We ran r²SCAN+rVV10 on the (010) surface of KLi2BO3 (Pnma) and found that its surface energy is 0.56 J/m².
When Mg7Al22O40(001) (Cm) is calculated with DFT-r2SCAN (remark: may be polar), the surface energy is 2.85 J/m².